Crystal	Symmetry	Case	Theory	Remark	Smallest-magnitude principal component of the indium-115 hyperfine interaction [MHz]	¹¹⁵In A-tensor principal component (middle in magnitude) [MHz]	Principal ¹¹⁵In hyperfine coupling constant of largest magnitude [MHz]
cubic In2O3	-	Mg_In, charge 0, spin 1/2, on the In site with 6 O at a mean 2.19 Å, about C2 symmetry, nucleus: In with 6 O at 2.12 to 2.24 Å, 4.45 Å from the atom with the most spin, mean of 2 alike	DFT-HSE06	a lower, rearranged state exists; the isotropic part lacks core polarization	-8.20	-8.65	-8.83
InGaZnO4	P2/m, No. 10	Mg_Zn–Zn_Ga complex, Ga and Zn ordered in rows, charge 0, spin 1/2, about C1 symmetry, nucleus: In with 6 O at 2.16 to 2.21 Å, 4.61 Å from the atom with the most spin	DFT-HSE06	the isotropic part lacks core polarization	-11.5	-12.8	-12.9